Simulation summary

* a single Mo adatom on Au(111) under 3% of biaxial compression: r2SCAN+rVV10 (remark: the adatom is metastable, as it's lower once it enters or rearranges the surface) distance to the nearest Au atom (at its lowest site) 2.74 Å, height above the clean surface's outermost atom (at its lowest site) 2.13 Å, Bader charge (at its lowest site) 0.70 e, magnitude of its Hirshfeld spin moment (at its lowest site) 4.22 μB